Zr16H (space group P3m1), no spin; DFT (r2SCAN); density 6.39 g/cm³; cohesive energy 5.51 eV/atom; states at Fermi level 0.857 per eV per atom
orthorhombic FeNi2 (space group Immm, #71); DFT (r2SCAN); density 8.78 g/cm³; energy above competing phases 37 meV/atom; cohesive energy 4.73 eV/atom; states at Fermi level 0.63 per eV per atom; vs experiment: FeNi2 (awaruite, Pm-3m): density 8.1 g/cm³ (natural mineral, specific gravity, minor Co, S and SiO2)
monoclinic CrSbSe4 (space group P2/m, #10); r²SCAN+rVV10; density 5.72 g/cm³; energy above competing phases 17 meV/atom; cohesive energy 3.36 eV/atom; states at Fermi level 0.20 per eV per atom
monoclinic Zr5Se8 (space group Cm, #8); DFT (r2SCAN); density 5.72 g/cm³; energy above competing phases 79 meV/atom; cohesive energy 5.25 eV/atom; states at Fermi level 0.46 per eV per atom
RhIn2 (space group P4/mmm); DFT (r2SCAN); density 8.72 g/cm³; energy above competing phases 17 meV/atom; cohesive energy 3.84 eV/atom; states at Fermi level 0.46 per eV per atom
ZrWAl6 (space group P4/mmm); DFT (r2SCAN); density 5.67 g/cm³; energy above competing phases 30 meV/atom; cohesive energy 4.73 eV/atom; states at Fermi level 0.31 per eV per atom
monoclinic Ni7Si3 (space group C2/m, #12); r²SCAN+rVV10; density 7.83 g/cm³; energy above competing phases 33 meV/atom; cohesive energy 5.35 eV/atom; states at Fermi level 0.50 per eV per atom
orthorhombic LaCu3 (space group Cmcm, #63); DFT (r2SCAN); density 7.79 g/cm³; energy above competing phases 25 meV/atom; cohesive energy 4.04 eV/atom; states at Fermi level 0.47 per eV per atom